Calculated properties

Crystal, Space group, Case, Method, Remark, Isotropic ⁹³Nb hyperfine coupling a [MHz]
monoclinic zirconium dioxide, "P21/c, No. 14", "Nb substitutional on Zr next to interstitial F (Nb_Zr–F_i), charge -2, spin 1, about C1 symmetry, nucleus: Nb with 7 O at 2.07 to 2.35 Å, part of the defect and with the most spin", DFT-HSE06, "transition-metal guests' couplings missed their lab check; much of the isotropic part may be the PAW potential's error; the PAW potential put a test molecule's isotropic part far off; the orbital term is left out, and may be large", -234